Simulation summary

C<sub>2</sub>H<sub>14</sub>F<sub>4</sub>O<sub>5</sub>SeZr [P-1, triclinic] / r²SCAN+D3(BJ) (remark: doubtful) / CBM effective mass 5.74 mₑ
Pb2Cd3S4Se [R3m] / PBEsol / theoretical band-gap energy 0.79 eV